Y5Si3 (space group P63/mcm), Pd substituting for Si, 1 in 12; r2SCAN+SOC; density of states within about 0.4 eV of the Fermi level: 0.633 states/eV per atom
Fe₃Co₂Ni₂ intermetallic (space group R3m, No. 160), Pd_Ni (site 2 of 2), 12.5% Pd; DFT (PBEsol); density of states within about 0.4 eV of the Fermi level: 1.296 states/eV per atom; spin polarisation near the Fermi level: -36.67 %; net spin moment of the cell: 47.1 μB; largest spin moment on one atom: 2.549 μB
Y₂Sc₂Ge₂N (space group I4/mmm, No. 139), Cᵢ⁰, 35-atom cell; vdW-DF-cx; density of states within about 0.4 eV of the Fermi level: 0.503 states/eV per atom
Si7C4Ge3 (space group P1), neutral Si vacancy (site 2 of 7), 28-atom cell; HSE06 hybrid DFT; density of states within about 0.4 eV of the Fermi level: 0.156 states/eV per atom
In8N5As3 (space group P3m1), neutral In vacancy (site 4 of 8), 48-atom cell; HSE12; density of states within about 0.4 eV of the Fermi level: 0.101 states/eV per atom
MoSi2-type Ti₂Pd, Au_Pd, 1 in 9; HLE17; density of states within about 0.4 eV of the Fermi level: 1.002 states/eV per atom
Si3C (space group P-6m2), N substituting for C, 1 in 8; GFN1-xTB (tight binding); density of states within about 0.4 eV of the Fermi level: 0.259 states/eV per atom
Nb3Ir (space group Pm-3n), Ag substituting for Ir, 1 in 8; mBEEF; density of states within about 0.4 eV of the Fermi level: 0.782 states/eV per atom
Nb₉Te₁₆Se₂ (space group P1, No. 1), close pair; HSE12; density of states within about 0.4 eV of the Fermi level: 0.310 states/eV per atom
L12 Pt₃Ag, Y_Ag, 1 in 8; rMS-RPBEl; density of states within about 0.4 eV of the Fermi level: 0.876 states/eV per atom
MgPt2Al (space group P4/mmm), neutral Al vacancy, 32-atom cell; MGGAC; density of states within about 0.4 eV of the Fermi level: 0.212 states/eV per atom
NiAs-type AlAs (space group P6₃/mmc, No. 194), Te_As, 1 in 18; DFT (PBEsol) (remark: doubtful); density of states within about 0.4 eV of the Fermi level: 0.181 states/eV per atom
Hf₂TaSe₃Te₃ (space group P3m1, No. 156), V_Hf⁰ (next to 6 Te), 36-atom cell; HSEsol; density of states within about 0.4 eV of the Fermi level: 0.370 states/eV per atom
VNi₄Ga intermetallic (space group P1̄, No. 2); r2SCAN meta-GGA; density of states within about 0.4 eV of the Fermi level: 0.812 states/eV per atom; shear modulus (Hill average): 75.94 GPa; Young's modulus (Hill average): 203.5 GPa; Poisson's ratio (Hill average): 0.340; longitudinal speed of sound in a polycrystal: 5.980 km/s; transverse speed of sound in a polycrystal: 2.947 km/s
Ge₅Si₃C₆ (space group Cm, No. 8); HSEsol; density of states within about 0.4 eV of the Fermi level: 0.092 states/eV per atom
scandium zinc silicide Sc₃Zn₄Si₂ (space group P31m, No. 157), In_Si, 1 in 6; HSE06 hybrid DFT; density of states within about 0.4 eV of the Fermi level: 0.255 states/eV per atom
scandium iridium germanide Sc₄Ir₇Ge₆ (space group Im3̄m, No. 229), La_Sc, 1 in 8; rev-vdW-DF2; density of states within about 0.4 eV of the Fermi level: 0.411 states/eV per atom
AgCu₇ intermetallic (space group P2/m, No. 10), V_Ag⁰, 32-atom cell; HSE06 hybrid DFT; density of states within about 0.4 eV of the Fermi level: 0.220 states/eV per atom
In12SnBi3 (space group P4/mmm); r2SCAN meta-GGA (remark: doubtful); density of states within about 0.4 eV of the Fermi level: 0.447 states/eV per atom
vanadium nickel ruthenium silicide VNi₂Ru₂Si₃ (space group P4̄m2, No. 115); HSE06 hybrid DFT; density of states within about 0.4 eV of the Fermi level: 0.398 states/eV per atom
Si₄C₃Sn (space group R3m, No. 160), V_Sn⁰, 32-atom cell; r2SCAN meta-GGA; density of states within about 0.4 eV of the Fermi level: 0.175 states/eV per atom
Ta₂Nb₂Se₃S₃ (space group Pm, No. 6); HISS+SOC; density of states within about 0.4 eV of the Fermi level: 0.275 states/eV per atom; energy of mixing from Nb4Se3S3 and Ta4Se3S3 in the Pm structure: -6.473 meV/atom
vanadium telluride V₂Te (space group P4/nmm, No. 129), Se_Te, 1 in 8; r2SCAN+D3(BJ); density of states within about 0.4 eV of the Fermi level: 0.771 states/eV per atom
Ti₂CuSn intermetallic (space group P4/mmm, No. 123), Pt_Cu, 1 in 8; r2SCAN meta-GGA; density of states within about 0.4 eV of the Fermi level: 0.956 states/eV per atom